Formula & Space group & System & Theory & Remark & ΔE$_{sub}$ [eV] \\
\hline
tetragonal Y$_{2}$CuGa & No. 123 & Li$_{Ga}$, 1 out of 8 & BEEF-vdW & doubtful: it includes the strain energy of another functional's geometry & 1.1 \\